First-principles data

According to transition-state theory on ωB97M-V//r2SCAN+rVV10 (no better than guessing on published processes), the initial uptake of tricarbonyl(trimethylenemethane)ruthenium after the inhibitor trimethoxy(propyl)silane (100 Pa; a layer with a one-molecule gap in each cell wherever it stays) on amorphous Si3N4 with 4.3 NH2 and 4.3 NH per nm² versus amorphous SiO2 with 4.1 OH per nm² (precursor at 10 Pa) (remark: r2SCAN+rVV10 missed its lab check on sticking probabilities; first steps on ideal surfaces, not a film's selectivity; one patch of a glass that a learned potential made; the limits are for a further step that takes 1 s or no time; the reference surface relaxed to a lower form; the slab has a lower form; this approach missed its lab check on selectivity) has a lower limit of log10 of the uptake rate on Si3N4 over that on SiO2 (150 °C) of -6.0, a lower limit of log10 of the uptake rate on Si3N4 over that on SiO2 (250 °C) of -5.3, a lower limit of log10 of the uptake rate on Si3N4 over that on SiO2 (350 °C) of -5.0, a upper limit of log10 of the uptake rate on Si3N4 over that on SiO2 (150 °C) of -4.7, a upper limit of log10 of the uptake rate on Si3N4 over that on SiO2 (250 °C) of -2.6 and a upper limit of log10 of the uptake rate on Si3N4 over that on SiO2 (350 °C) of 0.0.